Simulation summary

1. clean W(110) surface, surface W atom (bonded to 10 W, and to Si and Cl of the adsorbate; 0.1 Å above the adsorbate-free surface's top heavy atom; one of 2 alike) beside reacted SiHCl3 (split into Cl2HSi (on W) and Cl (on W)), areal coverage of 0.88 per square nanometer: r²SCAN ΔSCF on r²SCAN+rVV10 geometries (remark: its lab check passed, but had no case like this; other products may be lower) W 4f7/2 XPS peak position on a Fermi-referenced binding-energy scale calibrated with one measured line 31.19 eV, W 4f7/2 CLS relative to the substrate component -0.20 eV, initial-state contribution to the W 4f7/2 core-level shift relative to the substrate peak -0.10 eV, W 4f7/2 XPS shift due to final-state effects, measured from the substrate's own peak -0.10 eV